crystal & symmetry & system & functional & remark & result \\
\hline
4H-SiC & - & Sr at the Si position, 4H polytype, quasi-cubic (k) Si site, charge -2, no free-carrier scattering, 1e20 defects/cm³ & HSE06 (partly with r2SCAN force constants) + T-matrix and Boltzmann transport & the same calculation in r2SCAN missed its lab check on dopants that give free carriers; from a small supercell, whose images affect the defect strongly & average mass-only phonon-defect scattering rate at 2 THz 0.38 ns⁻¹; average mass-only phonon-defect scattering rate at 3 THz 2.5 ns⁻¹; average mass-only phonon-defect scattering rate at 4 THz 13 ns⁻¹; average mass-only phonon-defect scattering rate at 6 THz 250 ns⁻¹; average mass-only phonon-defect scattering rate at 8 THz 99 ns⁻¹; average mass-only phonon-defect scattering rate at 12 THz 59 ns⁻¹ \\
TaN & P$\bar{6}$m2 & Ni at the N position & r2SCAN & - & Bader charge on Ni -0.93 e; Ni magnetic moment 0.11 Bohr magnetons; trace of the relaxation volume tensor 9.9 Å^3; nearest Ni–Ta separation 2.32 angstrom; nearest Ni–N separation 2.94 angstrom \\
the gas-phase dissociative ionization e⁻ + TiEtCl → TiCl⁺ + C2H5 + 2 e⁻ & - & - & B2GP-PLYP-D3(BJ)//ωB97X-D3(BJ) & not checked against measurements & 0 K thermochemical threshold energy 9.49 eV \\
the gas-phase reaction AlCl3 + HF → AlFCl2 + HCl & - & - & transition-state theory on PBE0-D3(BJ) & not checked against measurements; the saddle lies below the separated products; the reactants first form a complex; the barrier from the reactants' complex may be much higher; at the collision or kT/h limit & log10 of the rate per molecule in s⁻¹ at a co-reactant partial pressure of 100 Pa and 200 °C 7.0; log10 of the rate per molecule in s⁻¹ at a co-reactant partial pressure of 100 Pa and 300 °C 6.9 \\
a-Si$_{3}$N$_{4}$ with 4.3 NH$_{2}$/nm² and 4.3 NH/nm² & - & HfCl4 adsorbed on a full inhibitor layer of benzotriazole (bound by benzotriazole + NH2* → C6H4N3* + NH3; 3.4 per nm²), less one molecule per cell,, 1.16 nm² cell & r2SCAN+rVV10 & one patch of a glass that a learned potential made; the slab has a lower form & d$_{min}$(Cl_molecule–H_surface) 2.43 angstrom; d$_{min}$(Hf_molecule–N_surface) 2.54 angstrom; nearest-neighbour distance from the molecule's Hf to inhibitor N 2.23 angstrom; precursor Hf height above the top non-hydrogen atom of the undisturbed layer -3.3 angstrom; total Bader charge of the adsorbed molecule -0.14 e \\
amorphous InGaZnO_x (In/Ga/Zn molar ratio 3/1/1) & - & Zn atom (bonded to 4 O; to 5 O without the defect; 2.07 Å from the defect) at an O vacancy holding one H (charge +1; as H on metal; the missing O was bonded to 1 In and 3 Zn; nearest metals Zn at 2.0 Å, Zn at 2.1 Å, Zn at 2.4 Å, In at 2.5 Å and In at 3.0 Å) & LAK on r2SCAN geometries & such values missed their lab check; a learned potential made the glass & ⁶⁷Zn quadrupolar coupling constant C_Q -18.4 MHz \\
gaseous CuCl(OH) & - & name: chloro(hydroxo)copper & r2SCAN-D4//ωB97X-D3(BJ) & not checked against measurements; the double hybrid and the other functionals disagree & vertical electron affinity 2.91 eV; EA (adiabatic) 2.96 eV; negative-ion vertical detachment energy 3.14 eV \\
one Bi atom on free-standing pristine monolayer 1T-PtSe2 & - & - & RPBE on r2SCAN+rVV10 geometries & the same calculation in r2SCAN+rVV10 missed its lab check; may not be converged & adsorption energy at the most stable site, relative to the isolated atom (positive = bound) 0.21 eV; transition-state energy relative to the isolated atom, for passage through the sheet 2.21 eV \\
CH$_{3}$CH$_{2}$CH$_{2}$* → CH$_{3}$CH$_{2}$CH* + H* step on the Ni-terminated δ-Ni$_{2}$Si(100) slab (axes b < a < c) & - & - & optB88-vdW//rev-vdW-DF2 & the same calculation in rev-vdW-DF2 missed its lab check & forward activation barrier from the adsorbed reactant 0.64 eV \\
CoSi$_{2}$ & Fm$\bar{3}$m & freestanding 3.07-nm-thick (111)-oriented thin film, 30 atomic layers, both faces Si-terminated and cut 0.77 Å above the next Co layer, with 8.2 O atoms/nm² adsorbed in an ordered layer on the top face & r2SCAN & - & density of states at the Fermi energy per conductor atom 0.376 states/(eV atom) \\
IrGe & Pnma & r2SCAN structure, axes b < a < c & PBEsol & - & Fermi velocity averaged over the Fermi surface 5.60 ×10⁵ m/s \\
gadolinium-doped tetragonal ZrO$_{2}$ (space group P42/nmc) with Gd on 6.25% of its cation sites and compensating vacancies on 1.56% of its O sites & - & clamped to the polar phase's (111) plane at -2% biaxial strain, in its own lowest orientation, one quasi-random Zr30Gd2O63 cell & r2SCAN & the same calculation in r2SCAN+rVV10 missed its lab check; the tetragonal cell is distorted, and is tetragonal only on average & average low-frequency dielectric constant at constant strain 41.6; out-of-plane static dielectric constant (constant strain, fourfold axis ~55° from the surface normal) 50.7; lowest eigenvalue of the clamped static dielectric tensor 20.1; ε$_{2}$^S (static, ε$_{1}$^S ≤ ε$_{2}$^S ≤ ε$_{3}$^S, principal values) 39.1; highest principal static relative permittivity at constant strain 65.6 \\
aqueous conversion of [Ru(CH3N5)2(OH)2(H2O)2]⁺ (octahedral, doublet, ligand bound by 2 ring N, protonated at ring N ×2) to [Ru(CH2N5)(CH3N5)(OH)(H2O)3]⁺ (octahedral, doublet, ligand bound by 2 ring N, protonated at ring N) & - & balanced by liquid water; ligand, in any protonation state: 5-aminotetrazolate & ωB97M-V/SMD//B3LYP-D4 with 12 explicit outer waters and a learned potential's vibrations & not checked against measurements; unsure by about 10 kJ/mol & standard Gibbs free energy change at 25 °C 4.0 kJ mol⁻¹ \\
hydroxylated (001) face of anatase-phase TiO$_{2}$ bearing 4.7 terminal OH groups per square nanometer & - & surface O atom (bonded to H and Ti, and to Ti of the adsorbate; 0.3 Å above the adsorbate-free surface's top heavy atom) beside the adsorbed product of the step O-H* + O-Ti(NMe2)3* → (O)2Ti(NMe2)2* + HNMe2 (earlier: Ti(NMe2)4 binds at O-H and loses NMe2 as HNMe2), coverage 0.78 per nm² & r2SCAN on r2SCAN+rVV10 geometries & the real surface's full reconstruction is left out; the product may have lower forms & net Bader charge of the oxygen atom in the ground state -1.24 e; Q$_{Bader}$ of O (final state, incl. core-hole charge) -0.78 e \\
the reaction CHCNCH* → CHNC* + CH* on Ru(10-11) & - & - & r2SCAN+rVV10//rev-vdW-DF2 & not checked against measurements & reaction energy at infinite separation of the adsorbed species -1.01 eV \\
the reaction 6 AlH3(N(CH3)3)(g) + 4 Ti(CH3)Cl3(g) → TiAl2(s) + 3 TiCl4(g) + 4 AlH2(CH3)(g) + 6 N(CH3)3(g) + 5 H2(g) & - & - & r2SCAN+rVV10//rev-vdW-DF2 & this method missed its lab check, putting depositions too far uphill & ΔE$_{elec}$ of reaction 3.23 eV; Gibbs free energy of reaction at 200 °C and 1 bar partial pressure of each gas -2.24 eV; Gibbs free energy of reaction at 300 °C and 1 bar partial pressure of each gas -3.28 eV; Gibbs free energy of reaction at 400 °C and 1 bar partial pressure of each gas -4.32 eV \\